When an O vacancy near the interface of orthorhombic Hf<sub>0.5</sub>Zr<sub>0.5</sub>O<sub>2</sub>(100) on amorphous Al<sub>2</sub>O<sub>3</sub> (2.9 Å into the amorphous Al2O3 from interface 2, at a site bonded to 3 Al) is calculated with r2SCAN (remark: one site in one model; a lower structure may be missing; the same calculation in HSE06 missed its lab check), the disproportionation energy U_eff for 2 D^q → D^(q+1) + D^(q−1), q = +1 is -1.58 eV.
We ran TASK on interstitial H near the interface of nitrided SiO2 on Si(110) (5.1 Å into the amorphous SiO2 from interface 2, bonded to 1 O at charge +1, bonded to 1 Si at charge -1) (remark: one site in one model; its depth differs with its charge; the same calculation in HSE06 missed its lab check) and found that its disproportionation energy U_eff for 2 D^q → D^(q+1) + D^(q−1), q = 0 is -1.67 eV.